Calculated properties

Q: What does HISS give for a vacant O site near the amorphous HfO2/monolayer WS2 interface (z = 6.1 Å into a-HfO2 (z = 0 at interface 2), bonding neighbors: 3 Hf) (remark: one site in one model; shallow levels aren't counted; a nearby site is lower; a lower state of another sort isn't counted; a lower structure may be missing)?
A: The lowest-energy charge state throughout the monolayer WS2 gap is 2 e.